At the GGA-PBEsol level, Be replacing Ti (Be_Ti) in rock-salt TiC (Fm-3m, #225) (remark: it may have changed its form; not checked against measurements) shows a formation energy relative to the unstrained crystal at -2% biaxial strain in the (001) plane of -176 meV.

According to HSE06 hybrid DFT, the Sr-Sr pair (Sr_La–Sr_La) in rhombohedral perovskite LaAlO3 (lowest-energy configuration for each charge state) (remark: rough, as the host's stress is far from linear; the pair may not be bound; it may have changed its form; not checked against measurements) has a change in defect formation energy at -2% biaxial strain in the (001) plane for charge state -2, with the Fermi level at the VBM of -16 meV.

At the HSE06 hybrid DFT level, the La-Nb pair (La_Zr–Nb_Zr) in monoclinic ZrO2 (lowest-energy configuration for each charge state) (remark: it may have changed its form; not checked against measurements) shows a strain-induced shift in formation energy under -2% in-plane biaxial strain on (001), charge state q = 0 of 198 meV.